Calculated properties

Task: estimate the optB88-vdW//rev-vdW-DF2 result for CF₂C(O)O/Ir(100) (remark: the same calculation in rev-vdW-DF2 missed its lab check).
Answer: ΔE_f [H₂O(g)/CH₄(g)/HF(g)/H₂(g) reference] 3.47 eV

Task: estimate the r2SCAN+rVV10 result for (Dy, H) co-doped rutile TiO₂ (1 Ti-site Dy and 1 interstitial H in 16 f.u.) (stress-free P1 cell, most stable atomic arrangement found, axes from the ideal rutile unit cell (a ≤ b)) (remark: not checked against measurements; the rutile cell can't hold a distortion that may lower it; undoped rutile TiO2 comes out much too soft; includes local shifts around the defects).
Answer: mean Ti polar displacement along the a axis 0.017 Å, mean Ti polar displacement ⟨u_b⟩ 0.019 Å and average polar shift of Ti in the c direction 0.026 Å

Task: estimate the HSE06 on r2SCAN geometries result for N on an interstitial site at the Shockley partial with a 90° angle between Burgers vector and dislocation line in Ge (space group #227) (Burgers vector 1/6⟨112⟩, line along ⟨110⟩, glide plane (111), core structure: glide set, with the double-period reconstruction, one defect per 16.1 Å of line) (remark: not checked against measurements; an electronic state is unsure).
Answer: stable q (core site, E_F − E_V = E_g/2) -1 e, equilibrium charge state q in the bulk for E_F = E_VBM + E_g/2 -1 e, Fermi level above the bulk VBM at which the defect at the core changes between charge states 0 and -1 0.07 eV and (+1/-1) transition level above the bulk valence band maximum for the defect in bulk material 0.34 eV

Task: estimate the r²SCAN result for an O atom (of a hydroxyl; neighbours Ga at 1.93 Å (which has 4 O), Zn at 1.95 Å (4 O); H at 0.981 Å; 0.98 Å from the defect) at an O vacancy holding two H (charge +2; as one H on metal and a hydroxyl; the missing O was bonded to 2 Ga and 1 Zn; nearest metals Ga at 1.9 Å, Ga at 2.2 Å, Zn at 2.6 Å, Ga at 3.0 Å and Ga at 3.6 Å) in amorphous multicomponent oxide with In, Ga and Zn cations in a mole ratio of 1:4:1 (remark: not checked against measurements; a learned potential made the glass; without the cell's charged background, about 0.2 eV higher per unit of positive charge; with the core hole its sign may differ).
Answer: initial-state contribution to the O 1s binding energy shift from the average over O atoms in the defect-free film 1.12 eV and change in the atom's initial-state O 1s binding energy on introducing the defect 1.54 eV

Q: What does r²SCAN give for fluorine substituting for oxygen in amorphous indium gallium zinc oxide (In:Ga:Zn = 1:3:2) (at E_F = E_CBM, against ½F₂ and ½O₂) (remark: a learned potential made the glass; not checked against measurements)?
A: The std. dev. of formation energy over sites, q = +1 is 0.39 eV.

Task: estimate the rev-vdW-DF2//r2SCAN+rVV10 result for a neutral S atom on Si's site in clean strained Si(001)-(2×1), ε_∥ = −3.0% (surface cell area 2.22 nm²) (remark: r2SCAN+rVV10 missed its lab check; may include the trapping of the dopant's carrier).
Answer: E_seg(9→1), top layer, negative = favourable -2.89 eV, segregation energy from layer 9 to layer 2, negative if favorable -1.07 eV, E(layer 3, between dimer rows) − E(layer 9) -0.10 eV and layer-9-to-layer-4 segregation energy, inter-row position, negative values favour segregation -0.23 eV

Task: estimate the HISS result for interstitial carbon near the 4H-SiC(0001)/Al₂O₃ interface (0.7 Å into the amorphous Al2O3 from interface 1, the Si face, (0001), of 4H-SiC against Al2O3, bonded to 1 C + 3 Si at charge +2, bonded to 4 Si at charge -2, Fermi level at the VBM of 4H-SiC, against graphite) (remark: one site in one model; includes a wider rearrangement of the stack; its depth differs with its charge; not checked against measurements).
Answer: formation energy of the defect with charge q = +2 0.41 eV and formation energy of the defect with charge q = +1 3.54 eV

Task: estimate the HSE06 ΔSCF on r2SCAN geometries result for the complex formed by N substituting for O and La substituting for Zr in ordered Hf₀.₅Zr₀.₅O₂ (space group #7) (polar orthorhombic phase, Hf and Zr in alternate (001) planes, charge +2, on the O site with 2 Hf at 2.04 to 2.13 Å and 1 Zr at 2.17 Å, atom: Hf with 6 O at 2.08 to 2.22 Å and 1 N at 2.28 Å, 2.2 Å from the defect) (remark: such values missed their lab check, which had only other elements; the frozen core may make Hf's shifts 10 to 20% too large).
Answer: Hf 4f core-level shift relative to the perfect crystal 0.22 eV

Task: estimate the HSE06 on r2SCAN geometries result for an O atom (bonded to 3 Ga; 3.45 Å from the defect) at an O vacancy (charge 0; the missing O was bonded to 3 Ga; nearest metals Ga at 1.7 Å, Ga at 1.7 Å, Ga at 2.1 Å, Ga at 3.1 Å and Ga at 3.2 Å) in amorphous Ga₂O₃ (a-Ga₂O₃) (remark: such values missed their lab check; a learned potential made the glass).
Answer: ¹⁷O C_Q 5.79 MHz

Task: estimate the r2SCAN+rVV10 on rescaled rev-vdW-DF2 geometries result for near-surface F diffusion into the Si-terminated (112) slab of tetragonal MoSi₂ (adsorbed fluorine at 9.7 atoms per nm² (8 per cell), only the most loosely bound atom leaving the adlayer, from its most favorable surface site to its most favorable site at most 2.15 Å below the surface) (remark: not checked against measurements; a whole plane shifted sideways, so it may depend on the slab's size; a lower route may have been missed).
Answer: ZPE-uncorrected overall barrier 6.48 eV

Task: estimate the LAK on r2SCAN geometries result for F-43m InSb containing 9.0×10²⁰ cm⁻³ of Cd_In defects (6.25% of In sites) (neutral dopants in a periodic supercell, lattice constants fixed at the undoped r2SCAN+rVV10 values, without SOC) (remark: the same calculation in HSE06 missed its lab check).
Answer: theoretical band gap change of the undoped host at the same hole concentration in a jellium background -0.004 eV, blue shift of the absorption edge of the undoped host at the same hole concentration in jellium 0.595 eV, optical effective mass m*_opt of the dopant-free host with as many holes and a uniform neutralizing background 0.408 m_e and unscreened free-carrier plasma energy of the dopant-free host under p-type jellium doping to the same carrier concentration 1.75 eV

Task: estimate the PBEsol ΔSCF on r2SCAN+rVV10 geometries result for a C atom (in C2H6N; bonded to 3 H and N; one of 2 alike) of reacted Hf(NMe2)4 (split into C6H17HfN3 (on N and Si), H (on N) and C2H6N (on Si)) on clean β-Si₃N₄(101̄0) surface (surface coverage 0.76 nm⁻²) (remark: its lab check passed, but had no case like this; other products may be lower).
Answer: C 1s core-level binding energy (CLBE, from the surface's pre-adsorption vacuum level, aligned to one measured peak) 291.50 eV

Q: What does HSE06 on r2SCAN geometries give for an O atom (bonded to 1 Ga and 2 Zn; 3.65 Å from the defect) at an O vacancy (charge +2; the missing O was bonded to 1 In, 1 Ga and 1 Zn; nearest metals Ga at 2.4 Å, In at 2.5 Å, Zn at 2.6 Å, Ga at 2.8 Å and Zn at 3.3 Å) in low-density a-InGaZnO₄ model with ρ = 5.24 g·cm⁻³ (remark: such values missed their lab check; a learned potential made the glass)?
A: The ¹⁷O C_Q is 3.38 MHz.

Task: estimate the optB88-vdW//rev-vdW-DF2 result for the reaction Al(CH3)3* → Al(CH3)2* + CH3* on Al-terminated RuAl(100) precovered with 2.5 (EtCp) per nm² (1.61 nm² surface supercell) (remark: the same calculation in rev-vdW-DF2 missed its lab check on clean surfaces' barriers; the layer rearranges into a higher form than its reference, and a lower one may exist; an adsorbed state may be short-lived; the barrier may be far too high, as the path may not begin at the reactant's lowest pose; the saddle has no imaginary mode on a rigid slab; the search may have missed a lower arrangement of the layer).
Answer: reverse activation barrier from the separately adsorbed products 0.34 eV

Q: What does DD-PBE0 on HSE06 geometries give for W substituting for Al in 2H-AlN (charge 0, spin 3/2, about Cs symmetry, nucleus: Al with 4 N at 1.87 to 1.90 Å, 3.1 Å from the atom with the most spin, mean of 2 alike) (remark: the ground state is unsure; the isotropic part lacks core polarization)?
A: The ²⁷Al isotropic hyperfine coupling constant is 8.37 MHz and the axial part b of the aluminum-27 hyperfine interaction (A∥ = A_iso + 2b) is 0.75 MHz.

Task: estimate the HSE06 result for the complex formed by a substitutional B dopant and a substitutional Al dopant in C (space group #227) (charge +1, spin 1/2, about Cs symmetry, nucleus: C with 4 C at 1.50 to 1.56 Å, 1.5 Å from the atom with the most spin, mean of 2 alike) (remark: probably depends on the cell's size).
Answer: ¹³C hyperfine tensor eigenvalue with the smallest absolute value -0.11 MHz, A(¹³C) principal value (second largest in magnitude) -10.4 MHz, largest-magnitude principal component of the carbon-13 HFC tensor -11.2 MHz and core-polarization correction to the ¹³C Fermi-contact hyperfine coupling -2.71 MHz

Q: What does r²SCAN give for an O atom (bonded to 2 In and 2 Ga; 3.64 Å from the defect) at interstitial H (charge -1; as a hydroxyl; nearest metals Ga at 2.4 Å, In at 2.8 Å, Zn at 2.9 Å, Zn at 3.0 Å and Ga at 3.6 Å) in amorphous multicomponent oxide with In, Ga and Zn cations in a mole ratio of 3:2:1 (remark: not checked against measurements; a learned potential made the glass; it may ionize in a larger cell; metals trap two of the electrons, and in HSE06 such forms are almost never as stable as charge +1; includes a lasting rearrangement of the glass; without the cell's charged background, about 0.2 eV higher per unit of positive charge; with the core hole its sign may differ)?
A: The initial-state contribution to the O 1s binding energy shift from the average over O atoms in the defect-free film is 0.30 eV and the change in the atom's initial-state O 1s binding energy on introducing the defect is 0.18 eV.

Q: What does ωB97M-V/SMD//B3LYP-D4 give for the fourth transition state in the aqueous cleavage of the Ge-N bond of GeF3-NHGe(OH)3 (a cluster model of the oxidised surface of a nitride of Ge) by OH⁻ (3 further explicit waters, etchant at 1 mol/L, associative path; at this point: 2 H transfers)?
A: The Ge–N(leaving group) Wiberg bond index is 0.56, the IAO charge on the central Ge atom is 1.77 e and the IAO charge q(N) of the leaving atom is -0.98 e.

Q: What does r2SCAN+rVV10 on rev-vdW-DF2 geometries give for an ordered monolayer of the amine C10H6F17N (R-NH2 → RNH2*, R = 1H,1H,2H,2H-perfluorodecyl) on uncoated NiAl(110) substrate (2.89 molecules/nm², 1 per cell) (remark: this kind of calculation missed its lab check; such changes were mostly too negative)?
A: The work function change upon coating is -0.95 eV.

Q: What does r2SCAN ΔSCF on r2SCAN+rVV10 geometries give for a surface Ga atom (bonded to 3 N, and to Cl of the adsorbate; 0.1 Å below the adsorbate-free surface's top heavy atom; Ga-N 1.82 to 1.94 Å, Ga-adsorbate Cl 2.31 Å; one of 2 alike) beside intact adsorbed Si2Cl6 on bare GaN (101̄0) substrate (surface coverage 1.01 nm⁻²) (remark: its lab check passed, but had no case like this; partly dissociated, with a bond stretched by over 18%; its calibration, in a metal, may not carry over; at best metastable, as a reacted form is lower)?
A: The Ga 2p3/2 core-level binding energy (CLBE, from the surface's pre-adsorption vacuum level, aligned to one measured peak) is 1121.82 eV.

Task: estimate the r²SCAN result for a Zn atom (bonded to 4 O; 3.28 Å from the defect) at interstitial H (charge +1; as a hydroxyl; nearest metals Ga at 2.3 Å, Zn at 2.6 Å, Zn at 2.6 Å, Ga at 3.1 Å and Zn at 3.1 Å) in a-Ga-Zn-O (cation ratio Ga:Zn = 2:1) (remark: such values missed their lab check; a learned potential made the glass).
Answer: ⁶⁷Zn quadrupole coupling constant (C_Q) 22.1 MHz and η_Q 0.87

Task: estimate the TASK on r2SCAN geometries result for InAlP₂ in the P-4m2 structure with 6.25% substitution of Al by C (6.8×10²⁰ cm⁻³) (chemically ordered alloy, neutral supercell dopants, host r2SCAN lattice constants, m site symmetry, SOC neglected) (remark: not checked against measurements; another form is close in energy, and other methods may prefer it; one dopant per cell can't show mixed charge states).
Answer: number of itinerant carriers in the host bands per dopant 0.00

Task: estimate the optB88-vdW on rev-vdW-DF2 geometries result for an ordered monolayer of the carboxylic acid C13H26O2 (R-COOH → RCOO* + ½ H2, R = dodecyl) on uncoated θ-TaN(0001) whose outermost layer is Ta (remark: not checked against measurements; the uncoated surface has a lower, rebuilt form; a small difference, which magnifies errors; at one density or more, a carboxylate has bent over, and binds through its carbon too).
Answer: ΔE_rxn per additional molecule for a coverage change from 3.84 to 4.48 nm⁻² (exothermic if negative) -4.0 eV and ΔE_rxn per additional molecule for a coverage change from 4.48 to 5.38 nm⁻² (exothermic if negative) -2.7 eV

Task: estimate the r2SCAN+rVV10 result for zinc-doped ZrO₂ in the polar Pca2_1 phase, Zn on 3.12% of cation sites with compensating V_O on 1.56% of O sites (ε_xx = ε_yy = 0% referred to the polar phase's (111) plane, this phase's own lowest-energy orientation, one SQS realization, Zr₃₁ZnO₆₃).
Answer: average Bader charge of Zn 1.36 e, average Bader charge of Zr 2.69 e and average Bader charge of O -1.34 e

Q: What does r2SCAN on HSE06 geometries give for the complex formed by Zn substituting for In and Sn substituting for In in bixbyite In₂O₃ (space group #206) (charge +1, spin 1/2, on the In site with 6 O at a mean 2.19 Å and the In site with 6 O at a mean 2.19 Å, about C1 symmetry, nucleus: O with 4 In at 2.15 to 2.29 Å, 2.66 Å from the atom with the most spin) (remark: a lower, rearranged state exists; in a test radical the isotropic part was over 25% off the all-electron value)?
A: The isotropic hyperfine interaction with the oxygen-17 nucleus is -18.0 MHz and the axial component of the ¹⁷O hyperfine tensor, (A∥ − A_iso)/2 is -20.5 MHz.

Task: estimate the r²SCAN result for a Zn atom (bonded to 3 O; to 4 O without the defect; 1.67 Å from the defect) at an O vacancy holding one H (charge -1; as H on metal; the missing O was bonded to 2 In and 2 Zn; nearest metals Zn at 1.7 Å, In at 1.8 Å, Zn at 2.0 Å, In at 2.4 Å and In at 3.5 Å) in amorphous multicomponent oxide with In, Ga and Zn cations in a mole ratio of 2:1:3 (remark: such values missed their lab check; a learned potential made the glass; it may ionize in a larger cell; metals trap two of the electrons, and in HSE06 such forms are almost never as stable as charge +1).
Answer: ⁶⁷Zn quadrupole coupling constant (C_Q) -13.5 MHz and η_Q 0.62

Task: estimate the r2SCAN on HSE06 geometries result for the complex formed by C substituting for P and C substituting for P in zinc-blende InP (charge +1, spin 1/2, about Cs symmetry, nucleus: C with 1 C at 1.26 Å and 3 In at 2.34 to 2.57 Å, part of the defect, 5.12 Å from the atom with the most spin) (remark: this charge is never the stable one; in a test radical the isotropic part was over 25% off the all-electron value).
Answer: isotropic HFCC for ¹³C -1.05 MHz and dipolar part of the ¹³C hyperfine interaction, (A∥ − A_iso)/2 -0.04 MHz

Q: What does PBEsol give for the band of the Si-O stretch of OH bonded to Si (mixed with the bend of OH bonded to Si; motion of the slab's own bonds; the lower in wavenumber of 2 such; one mode per cell) at the reacting site before the step O-MoCl4* + H2O → O-MoCl3(OH)* + HCl (earlier: MoCl5 binds at O-H and loses Cl as HCl) on α-cristobalite SiO₂(101) with a single-silanol density of 4.9 nm⁻² (1.6 nm² supercell)?
A: The mean bond distance of the stretching bonds is 1.639 Å.

Q: What does PBEsol on rescaled r2SCAN geometries give for a freestanding [111]-oriented nanowire, 0.61 nm in diameter, of HfN (space group #225) (wire stoichiometry Hf₁₀N₁₀, 20 atoms in the 1D unit cell) (remark: partly reconstructed from the ideal cut; another spin state competes)?
A: The Fermi-level density of states D(E_F) after broadening (E_F lying in the energy gap) is 0.0244 states/(eV atom).

Q: What does PBEsol on HSE06 geometries give for the complex formed by an O vacancy defect and Zr substituting for Y in cubic Y₂O₃ (space group #206) (charge 0, spin 1/2, on the Y site with 6 O at a mean 2.28 Å, about C1 symmetry, nucleus: Y with 5 O at 2.26 to 2.32 Å, 3.75 Å from the atom with the most spin) (remark: the isotropic part lacks core polarization)?
A: The ⁸⁹Y Fermi contact coupling a_iso is -56.4 MHz and the ⁸⁹Y dipolar hyperfine coupling constant T (A∥ = A_iso + 2T) is -2.92 MHz.

Task: estimate the r2SCAN+rVV10 result for a surface O atom (bonded to 3 W, and to Hf of the adsorbate; 0.1 Å above the adsorbate-free surface's top heavy atom; one of 2 alike) beside reacted HfCl4 (split into Cl3Hf (on O and W) and Cl (on W)) on W(110), with half a layer of O in threefold hollows (2×1) (coverage 0.88 per nm²) (remark: other products may be lower).
Answer: length of the shortest oxygen–tungsten bond 2.03 Å, maximum O–W bond length 2.29 Å and O–Hf bond length to the adsorbate 2.12 Å

Task: estimate the r²SCAN result for H_i near the SiO₂/GaN(11̄00) interface (2.1 Å inside a-SiO₂ from interface 1, coordinated by 1 O (q = +1) or 1 Ga (q = -1)) (remark: one site in one model; one charge is only metastable; the H stays a proton, with its electrons on the stack's own atoms; the same calculation in HSE06 missed its lab check).
Answer: energy of the +1/0 transition level relative to the valence-band edge of GaN 2.87 eV